[PET-OMAD-S (machine-learned potential)] monoclinic GeCSe4 [Cc, No. 9], [100], [010] shear strain component = +3.38%: strain energy = 1.338 meV/atom, shear stress = 0.513 GPa
[DFT-LDA] trigonal PdCo [P-3m1, No. 164]: near-Fermi-level density of states (DOS, window half-width ≈ 0.2 eV) = 0.886 states/eV per atom, Fermi velocity averaged over the Fermi surface = 3.668 10⁵ m/s, spin polarization around the Fermi energy = -54.65 %, maximum site-projected spin moment = 1.825 μ_B; vs measured: PdCo (phase not stated): ordered moment = 1.97 μB (for Co, neutron diffraction)
[DFT-LDA] tetragonal CoNiSnSi [P4mm, No. 99]: length of lattice vector a = 3.206 angstrom, c-axis length = 5.137 angstrom, ρ = 8.317 g/cm^3, avg. NN distance rNN = 2.332 angstrom, shortest center-to-vertex distance in the Sn coordination polyhedron = 2.511 angstrom, distance from Sn to its farthest first-shell neighbor = 3.206 angstrom
[HSE06@PBE] orthorhombic HfSiO4 [Cmmm, No. 65], under uniaxial strain of +1.5% in the [001] direction, other dimensions fixed: theoretical energy band gap = 3.70 eV; vs measured: unstrained HfSiO4 (amorphous): band gap = 6.0 eV